| crystal | case | theory | remark | segregation-induced change in GB specific resistance [fΩ m²] | RA [fΩ m²] | mean electron reflectivity [%] | conductance per area from the Landauer formula [×10¹⁵ S/m²] |
|---|---|---|---|---|---|---|---|
| tungsten at the symmetric [1̄11] tilt boundary Σ13 (431) of bcc molybdenum | substituting for Mo, 0.99 solute atoms per nm² | PBEsol + Landauer transport | the same calculation in r2SCAN missed its lab check on pure metals' clean boundaries; the solute hardly binds there; the solute's site lies off the boundary plane; may not be converged | 0 | 0.770 | 48.6 | 0.6309 |
| Al-doped (101̄1)[12̄10] symmetric tilt grain boundary in hcp Ru | substituting for Ru, 7.6 solute atoms per nm² | LAK + Landauer transport | the same calculation in r2SCAN missed its lab check on pure metals' clean boundaries; may not be converged | 0.277 | 0.565 | 47.9 | 0.8474 |